Calculated properties

Compound, Space group, Theory, Result
C26H40O2, P-1, r2SCAN+rVV10, formation energy -0.2 eV per atom
orthorhombic MgCuZn4, #51, r²SCAN, unscreened plasma energy of free electrons 7.23 eV; least unscreened plasma energy over polarisations 6.97 eV; lowest plasmon 12.28 eV; plasmonic quality −ε1/ε2 at 633 nm 0.46; sunlight absorbed by an opaque piece 22 %; daylight through a 10 nm film 13 %